First-principles data

With transition-state theory on r2SCAN+rVV10, we obtain for the reaction SiCl4(g) + H* → SiCl3* + HCl(g) (exchange with a surface group; the two bonds swap partners) at a surface Si atom that is rebonded to a step on H-covered Si(001)-2×1 with rebonded SB steps (4.73 nm² cell) (remark: not checked against measurements; a lower path may exist) a log10 of the rate constant of crossing the barrier in s⁻¹ (from the adsorbed state, 800 °C) of 4.1 and a log10 of the rate constant of crossing the barrier in s⁻¹ (from the adsorbed state, 1000 °C) of 5.5.